Calculated properties

We ran DD-r2SCAN on a Se dopant on an O site in alpha-quartz SiO2 (net spin 2 μB at charge +2 and 1 μB at charge +1, in a metastable form at charge +1) (remark: the spin is unsure; such values missed their lab check) and found that its vertical transition energy for radiative electron capture, initial charge state +2 is 6.23 eV, its E_opt (vertical), electron photoionization to the conduction band from charge +1 is 8.43 eV, its vertical emission energy for radiative capture of a hole by the defect in charge state +1 is 2.15 eV and its E_abs for hole photoemission to the valence band from q = +2 (vertical) is 4.35 eV. When an Ir dopant on a Ga site in wurtzite GaN (net spin 0 μB at charge +2 and 1 μB at charge +1) is calculated with r²SCAN (remark: such energies were too low in their lab check), the vertical transition energy for radiative electron capture, initial charge state +2 is 0.85 eV, the E_opt (vertical), electron photoionization to the conduction band from charge +1 is 1.97 eV, the vertical emission energy for radiative capture of a hole by the defect in charge state +1 is 0.39 eV and the E_abs for hole photoemission to the valence band from q = +2 (vertical) is 1.52 eV. We ran DD-r2SCAN on interstitial Cu in diamond cubic Si in Fd-3m (net spin 0 μB at charge +1 and 1 μB at charge 0) (remark: such values missed their lab check) and found that its vertical transition energy for radiative electron capture, initial charge state +1 is 0.18 eV, its E_opt (vertical), electron photoionization to the conduction band from charge 0 is 0.20 eV, its vertical emission energy for radiative capture of a hole by the defect in charge state 0 is 0.95 eV and its E_abs for hole photoemission to the valence band from q = +1 (vertical) is 0.97 eV. When a N interstitial defect in m-HfO2 (net spin 0 μB at charge -1 and 1 μB at charge -2) is calculated with HSE06 (remark: one charge is never the lowest (negative U); the host also self-traps holes; such energies were too low in their lab check), the vertical emission energy for radiative capture of a hole by the defect in charge state -2 is 1.45 eV.